Calculated properties

*Ru(C2H4)Cl(CO)3 → *RuCl(CO)3 + *C2H4 on the Al-terminated (100) facet of RuAl | harmonic transition-state theory on r²SCAN+rVV10//rev-vdW-DF2 (remark: the same calculation in rev-vdW-DF2 missed its lab check on barriers; further bonds break past the saddle) | log10(kf/s⁻¹) at 200 °C: 4.6 | log10(kf/s⁻¹) at 300 °C: 6.3 | log10(kf/s⁻¹) at 400 °C: 7.5 | log10(k_rev/s⁻¹) at 300 °C, per site at unit coverages: -0.3
HfCl4 adsorbed on chlorinated rutile TiO2(110) with 2.6 terminal and 2.6 bridging Cl per nm², coverage 0.87 × 10¹⁴ cm⁻², molecular state | HSE06-D3//r²SCAN+rVV10 (remark: not checked against measurements; depends on the slab's thickness) | E_ads (negative for stable adsorption): -1.33 eV
c-Si, Be_Si, charge -2, defect conc. 1E20 cm-3, w/o free-carrier scattering | HSE06 (partly with r²SCAN force constants) + T-matrix and Boltzmann transport (remark: the same calculation in r2SCAN missed its lab check on dopants that give free carriers) | average phonon-defect relaxation rate 1/τ at 1 THz, mass mismatch only: 0.012 ns⁻¹ | average phonon-defect relaxation rate 1/τ at 1.5 THz, mass mismatch only: 0.060 ns⁻¹ | average phonon-defect relaxation rate 1/τ at 2 THz, mass mismatch only: 0.20 ns⁻¹ | average phonon-defect relaxation rate 1/τ at 3 THz, mass mismatch only: 1.2 ns⁻¹ | average phonon-defect relaxation rate 1/τ at 4 THz, mass mismatch only: 7.2 ns⁻¹ | average phonon-defect relaxation rate 1/τ at 6 THz, mass mismatch only: 30 ns⁻¹
(Gd_Hf, V_O) defect pair at the 180° domain wall parallel to (010) in the polar orthorhombic Pca2₁ phase of HfO2, no sign change of the tetragonal X2⁻ mode, polar layers in register, net charge +1, defect at fractional positions (0, 0, 0) and (0.25, -0.25, 0.25) of the nonpolar parent, O site with CN = 3, wall area 53 Å² per defect, wall migration by the shift-inside path (O stays in its cation tetrahedron) | r²SCAN+rVV10 (remark: not checked against measurements) | energy barrier for moving the defect-free domain wall over the same wall area: 0.264 eV
amorphous Si3N4 with 4.3 NH2 and 4.3 NH per nm², etch step (*N)Si(OH)3 + H2O(g) → *NH + Si(OH)4(g) (H2O breaking the last Si-N back bond; once the site has reacted with 2 H2O), at the Si that starts bonded to O at 1.62, O at 1.64, O at 1.64 and N at 1.75 Å, whose 1.75 Å bond breaks, 1.16 nm² cell | RPBE//r²SCAN+rVV10 (remark: r2SCAN+rVV10 missed its lab check on barriers; its edge-sharing tetrahedra may be unusually reactive; one patch of a glass that a learned potential made; one site of one small amorphous model; the surface is metastable, as it has a lower form) | forward barrier from the adsorbed state: 1.70 eV | TS energy relative to isolated reactants: 1.60 eV | reverse barrier height measured from the adsorbed product state: 2.43 eV
Zr–Xe pair (neutral atoms, isolated), lowest-energy spin-unrestricted solution found | scalar-relativistic r²SCAN | 2M_S at R = 0.35 Å: 2 | 2M_S at R = 0.4 Å: 2 | 2M_S at R = 0.45 Å: 2 | 2M_S at R = 0.5 Å: 6 | 2M_S at R = 0.7 Å: 0.00 | 2M_S at R = 0.8 Å: 0.00
melt-quenched amorphous InGaZnO4 (quench rate 3 K/ps), In atom (bonded to 6 O; 3.19 Å from the defect) at interstitial H (charge -1; as a hydroxyl; nearest metals Ga at 2.4 Å, In at 2.5 Å, In at 2.8 Å, In at 3.2 Å and Zn at 3.3 Å) | r2SCAN meta-GGA (remark: not checked against measurements; a learned potential made the glass; it may ionize in a larger cell; metals trap two of the electrons, and in HSE06 such forms are almost never as stable as charge +1; includes a lasting rearrangement of the glass; without the cell's charged background, about 0.2 eV higher per unit of positive charge; with the core hole its sign may differ) | initial-state In 1s core-level shift (CLS) from the mean In binding energy in the defect-free film: 0.33 eV | defect-induced initial-state shift in the In 1s binding energy of the same atom: 0.21 eV
gas-phase dissociative ionization e⁻ + ZnH(iPr) → ZnH + iPr⁺ + 2 e⁻ | r²SCAN-D4//ωB97X-D3(BJ) (remark: not checked against measurements) | thermochemical threshold Eth(0 K): 9.81 eV